Computed values

- In-Ga-O in the amorphous phase (In:Ga at. ratio 1:5), Ga atom (neighbours O at 1.85, 1.87, 1.88 and 1.88 Å; nearest metal Ga at 2.98 Å; 5.17 Å from the defect) at an O vacancy with one H 2.8 Å away (charge 0; as H on metal; the missing O was bonded to 1 In and 2 Ga; the metals nearest to the vacant site are Ga at 2.1 Å, In at 2.2 Å, Ga at 2.6 Å, In at 2.8 Å and Ga at 3.2 Å): r2SCAN meta-GGA (remark: not checked against measurements; a learned potential made the glass; this method's Ga and In couplings were 30 to 70% too small in two measured radicals; the isotropic part lacks core polarization; this form is never the stable one in HSE06) ⁶⁹Ga isotropic hyperfine coupling constant 63.8 MHz, principal value of A(⁶⁹Ga) with the smallest magnitude 62.0 MHz, intermediate-magnitude principal value of the ⁶⁹Ga hyperfine tensor 62.4 MHz, gallium-69 principal hyperfine parameter A of largest magnitude 67.0 MHz
- beta-Ga2O3, oxygen divacancy (V_{O}–V_{O}), charge +1, spin 1/2, on the O site with 3 Ga at a mean 1.91 Å and the O site with 3 Ga at a mean 1.87 Å, about C1 symmetry, nucleus: Ga with 5 O at 1.91 to 2.04 Å, 3.34 Å from the atom with the most spin: HSE06 hybrid DFT (remark: this charge is never the stable one; the isotropic part lacks core polarization) gallium-69 contact hyperfine constant 236 MHz, ⁶⁹Ga anisotropic hyperfine parameter b (A∥ = a + 2b) 13.6 MHz